Computed values

- dissociation of Ta(NH3)F* into Ta(NH2)F* and H* on N-terminated ε-TaN(10-11): rev-vdW-DF2 (remark: this method puts whole depositions too far uphill) reaction energy with each species adsorbed separately -1.56 eV
- amorphous oxide with a metal composition of In:Ga:Zn = 3:1:2, In atom (bonded to 6 O at 2.04 to 2.29 Å), defect-free, quenched sample 7: DFT-r2SCAN (remark: such values missed their lab check, which had only other elements; a learned potential made the glass) ¹¹⁵In quadrupole coupling C_Q (eQV_zz/h) -266 MHz, electric field gradient asymmetry parameter 0.43
- CH3OH* → CH3* + OH* on Al/Ir-terminated IrAl(110): r2SCAN+rVV10//rev-vdW-DF2 (remark: the same calculation in rev-vdW-DF2 missed its lab check) activation barrier relative to the adsorbed reactant 1.52 eV, E_TS − E(gas-phase reactant) 0.66 eV
- amorphous SiO2 on β-Ga2O3(-201), Ga atom (bonded to 5 O at 1.82 to 2.16 Å; 0.4 Å into the β-Ga2O3 from the interface) in a stack: DFT-HSE06 (remark: one small model of the interface) q_Ga (IAO, ground state) 1.16 e
- am-InGaZnO4, In atom (bonded to 6 O; 3.21 Å from the defect) at interstitial H (charge -1; as a hydroxyl; nearest metals Ga at 2.2 Å, Zn at 2.4 Å, Ga at 2.4 Å, In at 2.9 Å and Ga at 3.0 Å): DFT-r2SCAN (remark: such values missed their lab check, which had only other elements; a learned potential made the glass; metals trap two of the electrons, and in HSE06 such forms are almost never as stable as charge +1; includes a lasting rearrangement of the glass) ¹¹⁵In quadrupole coupling C_Q (eQV_zz/h) 171 MHz, electric field gradient asymmetry parameter 0.35
- diamond cubic silicon in Fd-3m, point defect Mg_{Si}, net spin 3 μB at charge +1 and 2 μB at charge 0: DFT-r2SCAN (remark: the spin is unsure; one charge would lose its carrier to a band; such values missed their lab check) full width at half maximum of the emission band at 0 K for electron capture at charge +1 0.09 eV
- gas-phase reaction MoF(OH)4 → Mo(OH)4 + F: r2SCAN-D4//PBE0-D3(BJ) enthalpy of bond dissociation at 298 K 477.4 kJ mol⁻¹
- reaction Ir(EtCp)(cod)* → Ir(cod)* + (EtCp)* on Ir(111) precovered with 5.0 O per nm², 1.61 nm² cell, cod: 1,5-cyclooctadiene: rev-vdW-DF2 (remark: the saddle is mainly another motion than the bond's breaking) breaking Ir-C bond distance at the TS 2.16 Å, magnitude of the imaginary vibrational wavenumber at the saddle point, slab kept rigid 41 1/cm, net QTAIM charge on the adsorbate in the transition state 0.55 e, zero-point energy contribution to the forward activation barrier -0.08 eV
- gaseous MoCl5(OtBu): PBE0-D3(BJ) molecular dipole 5.89 D, highest occupied molecular orbital (HOMO) energy -8.48 eV, computed HOMO-LUMO energy gap 3.23 eV, ZPVE 348.8 kJ mol⁻¹, molar entropy under standard conditions of pressure, 298 K 539 J/(mol K), strongest infrared absorption peak, harmonic wavenumber 1006 1/cm
- Mg interstitial in a-LaAlO3, mean over cells' lowest sites: DD-PBE0 on r2SCAN geometries (remark: not checked against measurements; a learned potential made the glass; charge or spin leaves the guest in some cells; a charge between them is left out, as it didn't stay on the guest) ε(0/+2) − E_v 5.29 eV
- L12 SnPd3 in Pm-3m, r2SCAN structure: r2SCAN + spin-orbit coupling mean Fermi velocity v_F 4.32 ×10⁵ m/s
- monoclinic hafnia in P21/c, point defect Au_{Hf}, charge -2, spin 1/2, about C1 symmetry: PBEsol on HSE06 geometries total spin population on the Au atoms 0.49 electrons, total spin population on the Hf atoms 0.04 electrons, total spin population on the O atoms 0.47 electrons